{"compound": "a-Ga24Sb40Te26Se10", "method": "r2SCAN with HSE06's shift", "remark": "a learned potential made the glass; this method failed a lab check: Tauc gap, between like materials", "computed Tauc band gap [eV]": 0.652}